DFT results

Crystal; Symmetry; System; Functional; Remark; Result
wurtzite BeSe; -; +3% equibiaxial strain in (11-20); mBEEF; -; volume per atom 17.9 Å³ per atom
K2InBr5; C2; -; HSEsol; -; calculated band gap E_g 3.84 eV
CsNaMgSe2; I-4m2; -; DFT (PBEsol); without LO-TO splitting; ω_max(Γ) 270 cm⁻¹
InAl2SeS2; C2/m; -; rVV10; -; "directionally averaged hole effective mass (harmonic mean) 0.964 m₀; Hill shear modulus 13.67 GPa; VRH Young's modulus 35.19 GPa; highest phonon frequency at q = 0 for the cell used in the calculation 454.7 cm⁻¹; InAl2S3–InAl2Se3 mixing energy (C2/m endmembers as reference) -5.726 meV/atom; Hill-averaged Poisson ratio 0.287"